Calculated properties

VMo2CrO6 [R3]; HSE06; DOS within ~0.2 eV of EF 0.281 states/eV per atom
Sn2V2Y [I4/mmm, No. 139]; LAK; DOS within ~0.2 eV of EF 0.442 states/eV per atom